Simulation summary

According to r²SCAN+rVV10, Th2AsN2 (P-3m1) has a computed band gap of 0.00 eV.